First-principles data

Compound	Space group	Theory	Result
orthorhombic YTaIr	Imma	r2SCAN	Y 4d orbital occupancy per atom 2.2; normalized first moment of the occupied Y 4d projected density of states about EF -2.09 eV; Ta 5d orbital occupancy per atom 4.0; normalized first moment of the occupied Ta 5d projected density of states about EF -2.20 eV; Ir 5d orbital occupancy per atom 7.9; normalized first moment of the occupied Ir 5d projected density of states about EF -3.17 eV
tetragonal KBaSbO₄	I4mm	r2SCAN	K 3p orbital occupancy per atom 6.0; mean energy of the filled potassium 3p states measured from the valence band edge -11.62 eV; Ba 5p orbital occupancy per atom 5.9; mean energy of the filled barium 5p states measured from the valence band edge -10.48 eV; Sb 5s orbital occupancy per atom 0.7; mean energy of the filled antimony 5s states measured from the valence band edge -7.70 eV
SrPbBi2TiNb2O12	I4mm	r2SCAN	Pb 6s orbital occupancy per atom 1.9; mean energy of the filled lead 6s states measured from the valence band edge -5.41 eV; Pb 6p orbital occupancy per atom 0.8; mean energy of the filled lead 6p states measured from the valence band edge -3.37 eV; Bi 6s orbital occupancy per atom 1.8; mean energy of the filled bismuth 6s states measured from the valence band edge -9.31 eV
Zr2Au2InAl	Pm	r2SCAN	In 5p orbital occupancy per atom 2.6; mean energy of the filled indium 5p states measured from the valence band edge -1.97 eV; Al 3p orbital occupancy per atom 2.6; mean energy of the filled aluminum 3p states measured from the valence band edge -2.01 eV
SrLaCuTe2S	Cmcm	r2SCAN+rVV10	La 5d orbital occupancy per atom 2.0; La 4f orbital occupancy per atom 0.2; mean energy of the filled lanthanum 4f states measured from the valence band edge -1.41 eV; Cu 3d orbital occupancy per atom 9.8; mean energy of the filled copper 3d states measured from the valence band edge -1.91 eV; Te 5s orbital occupancy per atom 1.8
tetragonal MgRh₂Ga₂	P4/mbm	r2SCAN	Rh 4d orbital occupancy per atom 8.5; normalized first moment of the occupied Rh 4d projected density of states about EF -2.72 eV; Ga 4s orbital occupancy per atom 1.1; normalized first moment of the occupied Ga 4s projected density of states about EF -7.37 eV; Ga 4p orbital occupancy per atom 2.3; normalized first moment of the occupied Ga 4p projected density of states about EF -3.79 eV
YCoIr2Ga4	R-3m	r2SCAN	Y 4d orbital occupancy per atom 2.1; normalized first moment of the occupied Y 4d projected density of states about EF -2.40 eV; Co 3d orbital occupancy per atom 7.9; normalized first moment of the occupied Co 3d projected density of states about EF -2.10 eV; Ir 5d orbital occupancy per atom 8.1; normalized first moment of the occupied Ir 5d projected density of states about EF -3.05 eV
orthorhombic BaLaNi₂Ge₄	Amm2	r2SCAN	Ba 5p orbital occupancy per atom 5.9; normalized first moment of the occupied Ba 5p projected density of states about EF -12.98 eV; La 5d orbital occupancy per atom 2.2; normalized first moment of the occupied La 5d projected density of states about EF -2.59 eV; La 4f orbital occupancy per atom 0.2; normalized first moment of the occupied La 4f projected density of states about EF -1.72 eV